Calculated properties

Crystal & System & Method & Remark & Result \\
\hline
clean Si$_{0.5}$Ge$_{0.5}$(001)-(2×1) surface of a layer commensurate with the silicon lattice (−2.0% in-plane strain) & reaction SiH3CH3(g) → SiH2CH3* + H* (dissociative adsorption) at the two atoms of one dimer (bare Si and bare Si), cell cross-section 2.36 nm² parallel to the surface & transition-state theory on RPBE//r²SCAN+rVV10 & r2SCAN+rVV10 missed its lab check on barriers; one random arrangement of the alloy & log10 of the rate of crossing the barrier in s⁻¹ (from the gas at 1 Torr, per free site, 400 °C) -1.9; log10 of the rate of crossing the barrier in s⁻¹ (from the gas at 1 Torr, per free site, 600 °C) -1.0; log10 of the rate of crossing the barrier in s⁻¹ (from the gas at 1 Torr, per free site, 800 °C) -0.4; log10 of the rate of crossing the barrier in s⁻¹ (from the gas at 1 Torr, per free site, 1000 °C) 0.0 \\
H-covered Si(111) & reaction Si2H6(g) + H* → Si2H5* + H2(g) (exchange with a surface group; the molecule's Si atom gives one of its own H atoms to the leaving group, and takes the surface's) at a surface Si atom, 1.15 nm² cell & transition-state theory on HSE06-D3(BJ)//r²SCAN+rVV10 with a CCSD(T) cluster correction & not checked against measurements & log10 of the rate of crossing the barrier in s⁻¹ (from the gas at 1 Torr, per free site, 400 °C) -10.8; log10 of the rate of crossing the barrier in s⁻¹ (from the gas at 1 Torr, per free site, 600 °C) -7.2; log10 of the rate of crossing the barrier in s⁻¹ (from the gas at 1 Torr, per free site, 800 °C) -4.9; log10 of the rate of crossing the barrier in s⁻¹ (from the gas at 1 Torr, per free site, 1000 °C) -3.3; log10 of the rate constant of crossing the barrier in s⁻¹ (from the adsorbed state, 400 °C) -3.2; log10 of the rate constant of crossing the barrier in s⁻¹ (from the adsorbed state, 600 °C) 0.7 \\
α-cristobalite SiO$_2$(101) terminated by 4.9 non-geminal single silanol groups per nm² & reaction O-Si(nPr)(OMe)2* + H2O → O-Si(OH)(OMe)2* + C3H8 (co-reactant's ligand exchange; following O-H* + Si(nPr)(OMe)3 → O-Si(nPr)(OMe)2* + MeOH; the grafted Si is bonded to one O of the surface), cell cross-section 1.63 nm² parallel to the surface & transition-state theory on RPBE//r²SCAN+rVV10 & r2SCAN+rVV10 missed its lab check on barriers; a higher saddle may lie on the way & log10 of the rate of crossing the barrier in s⁻¹ (from the gas at 1 Torr, per free site, 100 °C) -25.9; log10 of the rate of crossing the barrier in s⁻¹ (from the gas at 1 Torr, per free site, 200 °C) -20.0; log10 of the rate of crossing the barrier in s⁻¹ (from the gas at 1 Torr, per free site, 300 °C) -16.2; log10 of the rate of crossing the barrier in s⁻¹ (from the gas at 1 Torr, per free site, 400 °C) -13.5; log10 of the rate constant of crossing the barrier in s⁻¹ (from the adsorbed state, 100 °C) -17.4; log10 of the rate constant of crossing the barrier in s⁻¹ (from the adsorbed state, 200 °C) -11.1 \\
5-fold site of α-AlF$_3$(01-12) & ligand transfer F* + BCl3 → Cl* + BFCl2, which hands Cl to a top Al atom (originally bonded to 5 F), simulation cell with a 1.92 nm² cross-section parallel to the surface & transition-state theory on RPBE//r²SCAN+rVV10 & r2SCAN+rVV10 missed its lab check on barriers; a lower path may exist; the products lie above the transition state; the saddle may be that of another motion & log10 of the rate of crossing the barrier in s⁻¹ (from the gas at 1 Torr, per free site, 150 °C) -7.4; log10 of the rate of crossing the barrier in s⁻¹ (from the gas at 1 Torr, per free site, 250 °C) -5.8; log10 of the rate of crossing the barrier in s⁻¹ (from the gas at 1 Torr, per free site, 350 °C) -4.8 \\